Formula & Space group & Case & Method & Density of states within about 0.4 eV of the Fermi level [states/eV per atom] \\
\hline
BaAg2In2 & Cmme & - & HSE & 0.528 \\
WRuCu2Al6 & Amm2 & neutral Ru_Al center (site 3 of 6), 30-atom simulation cell & GGA-PBEsol & 0.428 \\